DFT results

Compound & Space group & Case & Method & Remark & Result \\
\hline
triniobium aluminide & Pm-3n & free-standing wire, 0.77 nm across and running along [111],, 24 atoms per repeat, as Al6Nb18 & RPBE on rescaled r²SCAN geometries & functionals differ widely on its moments & maximum atomic magnetic moment 0.13 Bohr magnetons; minimum atomic magnetic moment m_min (negative when opposite to the largest moment) -0.02 Bohr magnetons; Σμ_i over all atoms in the 24-atom cell 1.05 Bohr magnetons \\
cobalt & P63/mmc & freestanding 1.84-nm-thick (11-20)-oriented thin film, 15 atomic layers & PBEsol & a lower magnetic state may have been missed & maximum atomic magnetic moment 1.87 Bohr magnetons; minimum atomic magnetic moment m_min (negative when opposite to the largest moment) 1.57 Bohr magnetons; Σμ_i over all atoms in the 30-atom cell 48.70 Bohr magnetons \\
hafnium disilicide & Cmcm & free-standing wire, 0.92 nm across and running along [100],, 15 atoms per repeat, as Hf5Si10 & RPBE on rescaled r²SCAN geometries & partly reconstructed from the ideal cut; its moments gain little, and may vanish with more k-points & maximum atomic magnetic moment 0.12 Bohr magnetons; minimum atomic magnetic moment m_min (negative when opposite to the largest moment) 0.00 Bohr magnetons; Σμ_i over all atoms in the 15-atom cell 0.37 Bohr magnetons \\